compound	space group	method	result
CaPt4Al6	P-6m2	r²SCAN	zz component of the Ca electric-field-gradient tensor in its principal axis system -1.68 ×10²¹ V/m²; quadrupole asymmetry parameter for calcium 0.00; magnitude of e²qQ/h at the Ca site 1.66 MHz; highest pure quadrupole resonance frequency of calcium 0.355 MHz
EuPd2Sn2	P4/nmm	r²SCAN	maximum local spin magnetic moment μ_spin within a sphere 6.86 Bohr magnetons